Calculated properties

Task: estimate the optB88-vdW//rev-vdW-DF2 result for CH4 on the (211) surface of iridium precovered with 8.2 CH3 species per nm² (simulation cell of 1.09 nm² in the surface plane) (remark: the same calculation in rev-vdW-DF2 missed its lab check on clean surfaces).
Answer: adsorption energy (negative if bound) -0.19 eV and change in adsorption energy from the clean surface (positive if weaker) 0.03 eV

Task: estimate the vdW-DF2 result for AsH3 adsorbed on the clean Cu(100) surface (undissociated, 0.99 molecules/nm²) (remark: the same calculation in r2SCAN+rVV10 missed its lab check).
Answer: adsorption energy (negative if bound) -0.35 eV

Q: What does r²SCAN+rVV10//rev-vdW-DF2 give for O2 on the (0001) surface of ruthenium precovered with 5.9 CH3 species per nm² (simulation cell of 1.02 nm² in the surface plane) (remark: the same calculation in rev-vdW-DF2 missed its lab check on clean surfaces; an adsorbed state may be short-lived)?
A: The adsorption energy (negative if bound) is -2.19 eV.

Task: estimate the rev-vdW-DF2//r²SCAN+rVV10 result for acetylacetone (enol) adsorbed on α-quartz SiO2(10-10) with 7.6 vicinal silanols per nm² (undissociated, 0.76 molecules/nm²) (remark: the same calculation in r2SCAN+rVV10 missed its lab check).
Answer: adsorption energy (negative if bound) -0.71 eV

Task: estimate the optB88-vdW//rev-vdW-DF2 result for SiH4 adsorbed on I-precovered Mo(321) with 6.3 I atoms per nm² (simulation cell of 1.11 nm² in the surface plane) (remark: the same calculation in rev-vdW-DF2 missed its lab check on clean surfaces; an adsorbed state may be short-lived; it may split as it lands).
Answer: adsorption energy (negative if bound) -0.86 eV

Task: estimate the rev-vdW-DF2//r²SCAN+rVV10 result for O3 adsorbed on fluorinated monoclinic ZrO2(001) with 7.5 bridging F per nm² (undissociated, 0.93 molecules/nm²) (remark: not checked against measurements).
Answer: adsorption energy (negative if bound) -0.57 eV

Q: What does r²SCAN+rVV10//rev-vdW-DF2 give for Al(CH3)2Cl coadsorbed with a pre-existing acetylacetonate adlayer (2.4 acac per nm²) on an Al/Ni-terminated NiAl(110) slab (1.64 nm² cell, acac: acetylacetonate) (remark: the same calculation in rev-vdW-DF2 missed its lab check on clean surfaces)?
A: The adsorption energy (negative if bound) is -1.24 eV.

Q: What does ωB97M-V//r²SCAN+rVV10 give for ClF3 on β-Si3N4(0001) with surface coverages of 6.0 OH/nm² and 6.0 NH/nm² (undissociated, 0.67 molecules/nm²) (remark: not checked against measurements; the surface is metastable, as it has a lower form; at best metastable, as a reacted form is lower in r2SCAN+rVV10)?
A: The adsorption energy (negative if bound) is -0.41 eV.

Q: What does RPBE-D3//r²SCAN+rVV10 give for SF6(ads) on freestanding ML-WS2 (undissociated, 0.72 molecules/nm²) (remark: not checked against measurements)?
A: The adsorption energy (negative if bound) is -0.21 eV.

Task: estimate the RPBE//rev-vdW-DF2 result for Si3H8 adsorbed on Si-terminated CoSi2(111) precovered with 3.6 CO per nm² (1.12 nm² cell) (remark: the same calculation in rev-vdW-DF2 missed its lab check on clean surfaces).
Answer: adsorption energy (negative if bound) 0.38 eV and change in adsorption energy from the clean surface (positive if weaker) 0.09 eV

Task: estimate the optB88-vdW//rev-vdW-DF2 result for MoCl4 on the Si-terminated (112) surface of tetragonal MoSi2 bearing 4.0 N(CH3)2 species per nm² (simulation cell of 1.24 nm² in the surface plane) (remark: the same calculation in rev-vdW-DF2 missed its lab check on clean surfaces; the surface itself rearranges; a bond is so stretched that an adsorbate may be little more than its pieces; the layer rearranges into a higher form than its reference, and a lower one may exist; an adsorbed state may be short-lived).
Answer: adsorption energy (negative if bound) -0.67 eV

Task: estimate the RPBE//rev-vdW-DF2 result for SiH2Cl2 on MnP-type RhSi(011) (axes b < a < c), Si termination, precovered with 20.2 Rh per nm² (simulation cell of 1.58 nm² in the surface plane) (remark: the same calculation in rev-vdW-DF2 missed its lab check on clean surfaces; an adsorbed state may be short-lived; it may split as it lands).
Answer: adsorption energy (negative if bound) 0.09 eV